Calculated properties

| Crystal | Symmetry | System | Method | N↑ − N↓ summed over all Hf atoms [electrons] | N↑ − N↓ summed over all O atoms [electrons] | N↑ − N↓ summed over all S atoms [electrons] | N↑ − N↓ summed over all Zr atoms [electrons] |
|---|---|---|---|---|---|---|---|
| monoclinic HfO2 | P21/c | S on O's site next to Zr on Hf's site, charge -1, spin 1/2, on the O site with 3 Hf at a mean 2.08 Å, about C1 symmetry | r²SCAN on HSE06 geometries | 0.26 | 0.29 | 0.02 | 0.43 |